{"compound": "Be2ZnHgS4", "space_group": "Pm", "method": "PBEsol+D3", "hole effective mass (harmonic mean over directions) [mₑ]": 0.862}
{"compound": "Ba2Au3Sn4Ge", "space_group": "P-4m2", "system": "neutral Sn-on-Au antisite (5-fold site), 30-atom cell", "method": "r2SCAN meta-GGA", "average DOS within approximately ±0.4 eV of the Fermi level [states/eV per atom]": 0.325}
{"compound": "Ga5AlP6", "space_group": "Pmm2", "system": "neutral P vacancy (site 3 of 4), 24-atom cell", "method": "HSE06 hybrid DFT", "calculated occupied-unoccupied gap [eV]": 0.000}
{"compound": "PbZrF₆", "system": "slab model of the (110) surface, ~9 Å thick", "method": "HSE06 hybrid DFT", "EA [eV]": 2.7}
{"compound": "Rh₃Pt", "space_group": "P6₃/mmc", "system": "neutral Rh-on-Pt antisite (Rh_Pt), 24-atom supercell, Pt-rich conditions", "method": "r2SCAN meta-GGA", "ΔE_f [eV]": 0.0}
{"compound": "Mg₂Pb₃S₃Se₂(112̄0) surface", "space_group": "R3m", "system": "thickness t = 4.0 Å", "method": "TASK", "EA [eV]": 1.9}
{"compound": "Pd4Au5", "space_group": "I4/mmm", "system": "(100) surface, 4.3 Å film", "method": "DFT (PBEsol)", "surface energy σ [J/m2]": 1.7}
{"compound": "VSnPt₂Se₈", "space_group": "C2/m", "system": "ultrathin sheet, 2L", "method": "rVV10", "maximum local spin moment [μ_B]": 1.033}
{"compound": "CsCl-type CoSi", "space_group": "Pm-3m", "method": "PBEsol+DMFT", "long-time d-shell moment in the paramagnet (maximum over sites) [μ_B]": 0.256, "largest instantaneous d-electron local moment [μ_B]": 1.310}
{"compound": "RbKMg₂H₆", "space_group": "P4/mmm", "system": "Ba atom occupying a K lattice site (Ba_K), 1 of 4 replaced", "method": "DFT (PBEsol)", "substitution energy E_sub [eV]": -0.4}
{"compound": "Ba2Si3O8", "space_group": "P21/c", "method": "r2SCAN+D4", "calculated VBM–CBM gap [eV]": 5.2}
{"compound": "InGa₂Al₂Sb₅(010) surface", "space_group": "Cm", "system": "thickness t = 4.4 Å", "method": "r2SCAN meta-GGA", "EA [eV]": 3.7}
{"compound": "Rb₂AgTaS₄", "space_group": "P1̄", "system": "P atom occupying a S lattice site (P_S), 1 of 16 replaced", "method": "DD-r2SCANH", "calculated occupied-unoccupied gap [eV]": 2.544, "net μ_spin per cell [μ_B]": 1, "maximum local spin moment [μ_B]": 0.320}
{"compound": "HfW₃N₂", "space_group": "P4mm", "system": "O atom occupying a N lattice site (O_N) (next to 4 Hf and 2 W), 1 of 8 replaced", "method": "vdW-DF", "remark": "doubtful: it includes the strain energy of another functional's geometry", "substitution energy E_sub [eV]": -1.3}
{"compound": "Cs₂MnBr₆", "system": "slab model of the (111) surface, thickness ≈ 12 Å, indices referred to the ordered cell, K substituted for the outermost Cs", "method": "HSE06 hybrid DFT", "EA [eV]": 5.6}
{"compound": "TaNb₂Ru₅(100) surface", "space_group": "Pbam", "system": "thickness t = 10.8 Å", "method": "r2SCAN meta-GGA", "average DOS within approximately ±0.2 eV of the Fermi level [states/eV per atom]": 0.640}